{"compound": "rhombohedral VNiLa2O6", "space_group": "R-3", "system": "under 4.5 GPa pressure", "method": "r²SCAN+rVV10", "net moment [μB per atom]": 0.10}
{"compound": "cubic Co4NiTa", "space_group": "F-43m", "method": "r2SCAN", "net moment [μB per atom]": 1.04}
{"compound": "CrRhNi2", "space_group": "F222", "system": "+2.4% biaxial strain in the (001) plane", "method": "LDA", "net moment [μB per atom]": 0.00}
{"compound": "orthorhombic Mn2CuSrF8", "space_group": "Cmmm", "system": "keeping the SrCuFe2F8 lattice", "method": "r2SCAN", "remark": "doubtful", "net moment [μB per atom]": 0.75}
{"compound": "Cr3Au5", "space_group": "Cmmm", "system": "at 6 GPa", "method": "LDA", "remark": "not the ground state", "net moment [μB per atom]": 1.41}
{"compound": "LaCoGe", "space_group": "P4/nmm", "system": "spins alternating (001) planes", "method": "HSE06", "net moment [μB per atom]": 0.00}
{"compound": "monoclinic C2CuN2Se2", "space_group": "C2/m", "system": "under 2 GPa pressure", "method": "r²SCAN+D3(BJ)", "remark": "doubtful", "net moment [μB per atom]": 0.00}
{"compound": "MnGeSe4", "space_group": "P2/m", "system": "spins alternating (100) planes", "method": "LDA", "net moment [μB per atom]": 0.00}